Mg₃HfTi₂N₆ (space group No. 12); r²SCAN; average distance from Ti to its 6 nearest neighbors: 2.103 angstrom
ZrTiSn₂S₂Se₆ (space group No. 8); rVV10; average distance from Ti to its 6 nearest neighbors: 2.574 angstrom; average distance from Zr to its 6 nearest neighbors: 2.670 angstrom